Simulation summary

Crystal; Case; Functional; Remark; Result
NH₂/NH-terminated β-Si₃N₄(0001) (6.0 NH₂ nm⁻², 6.0 NH nm⁻²); "band of the symmetric N-H stretch of hydrogen-bonded NH2 bonded to Si (the higher in wavenumber of 2 such; 2 modes per cell) at the reacting site after the step N-MoF5* + N2H4 → N-MoF4(NHNH2)* + HF (earlier: MoF6 binds at N-H and loses F as HF; one surface proton had also moved), 1.5 nm² cell"; rev-vdW-DF2; "not checked against measurements; the product may have lower forms"; infrared intensity (per cell, field normal to the surface) 16 km/mol
clean GaN(0001)-2×2 with Ga adatoms; band of the wag of H bonded to two Ga (one mode per cell) at the reacting site after the step H2O(g) → OH* + H* (at an adatom and the nearest rest atom (bare Ga and bare Ga)), 1.0 nm² cell; r²SCAN+rVV10; "not checked against measurements; the product may have lower forms"; infrared intensity (per cell, field normal to the surface) 0.0 km/mol
Q³ α-cristobalite SiO₂(101) surface (4.9 SiOH nm⁻²); band of the antisymmetric deformation of CH3 bonded to Ga (4 modes per cell) at the reacting site after the step O-H* + GaMe3 → O-GaMe2* + CH4, 1.6 nm² cell; GGA-PBEsol; "not checked against measurements; the product may have lower forms"; infrared intensity (per cell, field normal to the surface) 4.7 km/mol
bare Ru(0001); "band of the symmetric Ru-N stretch of NH bonded to N and two Ru (mixed with the skeletal bend at NH bonded to N and two Ru; skeletal bend at Ru bonded to N and 9 Ru; one mode per cell) at the reacting site after the step N2H4 → NHNH2* + H* (N2H4 dissociates at a bond to H), 1.0 nm² cell"; GGA-PBEsol; "not checked against measurements; the product may have lower forms"; infrared intensity (per cell, field normal to the surface) 0.3 km/mol
H/Si(111) at 1 ML coverage (one H atop each surface Si); "band of the rock of CH3 bonded to N (mixed with the rock of CH3 bonded to C; the higher in wavenumber of 2 such; 3 modes per cell) at the reacting site after the step Si-H* + Hf(NEtMe)4 → Si-Hf(NEtMe)3* + HNEtMe, 1.2 nm² cell"; rev-vdW-DF2; "not checked against measurements; the product may have lower forms"; infrared intensity (per cell, field normal to the surface) 12 km/mol
hydroxylated (111) surface of bixbyite In₂O₃ with a bridging OH density of 3.4 nm⁻²; "band of the antisymmetric Hf-Cl stretch of Cl bonded to Hf (mixed with the skeletal bend at In bonded to six O; the higher in wavenumber of 2 such; one mode per cell) at the reacting site after the step O-H* + HfCl4 → O-HfCl3* + HCl, 1.8 nm² cell"; rev-vdW-DF2; "not checked against measurements; noisy force constants; the product may have lower forms; less sure, as it couples to atoms that were held"; infrared intensity (per cell, field normal to the surface) 0.0 km/mol
HfO₂(1̄11) (monoclinic, hydroxylated, terminal OH 2.3/nm², bridging OH 2.3/nm²); band of the O-H stretch of OH bonded to Hf (one mode per cell) at the reacting site after the step Mo(CO)6 → Mo(CO)5* + CO, 1.3 nm² cell; GGA-PBEsol; "not checked against measurements; the product may have lower forms; rough, from few k-points"; infrared intensity (per cell, summed over both in-plane directions) 7.4 km/mol
hydroxylated (0001) surface of α-Al₂O₃ at a bridging OH coverage of 15.3 nm⁻²; "band of the C-H stretch of CH bonded to two C and Hf (the higher in wavenumber of 2 such; 4 modes per cell) at the reacting site after the step O-H* + Hf(MeCp)2Me(OMe) → O-Hf(MeCp)2(OMe)* + CH4, 1.4 nm² cell"; rev-vdW-DF2; "not checked against measurements; the product may have lower forms"; infrared intensity (per cell, field normal to the surface) 4.4 km/mol
hydroxylated WZ ZnO(101̄0) (per nm²: 3.0 terminal OH, 3.0 μ-OH, 3.0 H₂O); "band of the bend of OH bonded to three Zn (the higher in wavenumber of 2 such; 4 modes per cell), 1.3 nm² cell"; rev-vdW-DF2; not checked against measurements; infrared intensity (per cell, field normal to the surface) 5.6 km/mol
AlN(101̄0) fully covered with Al–NH₂ and N–H groups (one adsorbate per top-layer Al or N); band of the antisymmetric N-H stretch of weakly hydrogen-bonded NH2 bonded to Al (4 modes per cell) at the reacting site before the step N-H* + Hf(NMe2)4 → N-Hf(NMe2)3* + HNMe2, 0.9 nm² cell; rev-vdW-DF2; not checked against measurements; infrared intensity (per cell, field normal to the surface) 1.4 km/mol
amorphous Ta₂O₅ slab bearing 4.7 OH per square nanometer of surface; "band of the bend of OH bonded to Ta (the highest in wavenumber of 3 such; one mode per cell), 1.3 nm² cell"; r²SCAN+rVV10; "not checked against measurements; one small patch, and a learned potential made the glass"; infrared intensity (per cell, field normal to the surface) 89 km/mol
bare Cu(111) surface; "band of the antisymmetric C-H stretch of CH3 bonded to C (the higher in wavenumber of 2 such; one mode per cell) at the reacting site after the step EtSH → SEt* + H* (EtSH dissociates at a bond to H), 0.9 nm² cell"; rev-vdW-DF2; "not checked against measurements; the product may have lower forms"; infrared intensity (per cell, field normal to the surface) 2.0 km/mol